DFT results

formula  space group  theory  V/N [Å³/atom]
Cu₂Au₃  P-3m1, trigonal  EAM (force field)  16